Computed values

compound & case & theory & remark & Si-F distance at the transition state (a bond that the reaction forms) [Å] & O-H distance at the transition state (a bond that the reaction forms) [Å] & F-H distance at the transition state (a bond that the reaction breaks) [Å] & Si-O distance at the transition state (a bond that the reaction breaks) [Å] \\
\hline
α-cristobalite SiO$_{2}$(101) surface with 4.9 Si-CH$_{3}$ groups per nm² & etch step (*O)3Si(CH3) + HF(g) → (*O)2SiF(CH3) + *OH (HF breaking the Si-O back bond), 1.63 nm² cell & r2SCAN+rVV10 & the saddle covers only a later part of the step & 1.66 & 0.96 & 1.88 & 2.26 \\